DFT results

## YPt2 (Fd-3m)
GGA-PBEsol results
crystal density: 14.53 g/cm^3
density of states at the Fermi level: 0.51 per eV per atom

## Gd2LuO4I (Imm2)
BEEF-vdW results
site magnetic moment (max.): 6.78 μ_B
saturation magnetic polarisation Js: 0.00 T
E(lowest non-FM order) − E(FM): -4 meV per magnetic atom

## BaY2Pb2 (I4/mmm)
GGA-PBE results
crystal density: 6.58 g/cm^3
atomisation energy per atom: 3.67 eV per atom
density of states at the Fermi level: 0.68 per eV per atom

## Pd3As2Se2 (P-3m1)
r²SCAN results
net spin moment: 0.00 μB/atom

## YZr4AlC4 (R3m)
r²SCAN results
ΔEf: -0.80 eV per atom

## InSe: monolayer InSe with 3 O and 1 Se added, structure 20d390
PBEsol results
energy relative to the starting structure: -0.24 eV

## Mg4HgCl10 (R-3m)
r2SCAN+rVV10 results
ΔEf: -1.94 eV per atom

## 2H-AuAlO2 (P6_3/mmc)
HSE results
calculated Eg^dir: 2.59 eV